Computed values

| crystal | symmetry | case | functional | remark | result | measured |
|---|---|---|---|---|---|---|
| alpha-quartz SiO$_{2}$ (0001) surface | - | 7.3 Å film | r²SCAN | - | ionization potential 8.83 eV | SiO2 (amorphous): ionisation energy = 9.4 eV |
| SnGe$_{2}$S$_{3}$Se$_{3}$ | P31m, trigonal | isolated sheet, 2 layers | PBE+D3(BJ) | - | computed smallest direct gap 0.618 eV | - |
| beta-Sn$_{3}$N$_{4}$ (0001) surface | - | 8.6 Å film | GGA-PBE | - | electron affinity 5.76 eV | - |
| FeSe | - | (10-10) slab, about 10 Å thick, with S for the outermost Se | GGA-PBEsol | - | net moment 1.04 μB per atom | - |
| KLaHf2O6 | I-42m | (100) surface, 11.4 Å film | GGA-PBEsol | - | mean distance to the nearest neighbour 2.120 Å; distance between the film's outermost nuclei 10.49 Å; shortest distance between two atoms 1.944 Å | - |
| Cd$_{3}$Se$_{2}$Te (11-20) surface | P3m1, trigonal | 6.6 Å film | GGA-PBE | doubtful: it includes the strain energy of another functional's geometry | surface energy 0.31 J/m² | - |
| Ag | - | (111) slab, about 12 Å thick | PW91 | - | density of states within about 0.2 eV of the Fermi level 0.278 states/eV per atom | - |
| GaAlN$_{2}$ | P3m1, trigonal | V$_\text{Al}^{×}$, 36-atom cell | GGA-PBEsol | - | mean outward shift of the defect site's first shell of neighbours 0.226 Å; largest shift of a host atom 0.244 Å | - |
| WTe$_{2}$ | - | isolated sheet, under -0.75% of biaxial strain in its plane | MS2 | - | computed widest gap near the Fermi level 1.163 eV; computed gap between filled and empty levels 1.163 eV | - |
| zinc blende CuCl (1 1 0) surface | F-43m, cubic | 5.6 Å film | r2SCAN+D3(BJ) | - | electron affinity 3.72 eV | - |
| In | Fm-3m | Zn substituting for In, 1 in 27 | GGA-PBE | - | lattice constant a 4.763 Å; mean distance from the doped site to its 12 nearest neighbours 3.309 Å; change in volume per atom -1.190 % | - |
| WSSe | R3m, rhombohedral | - | LDA | - | volume 18.1 Å³ per atom | - |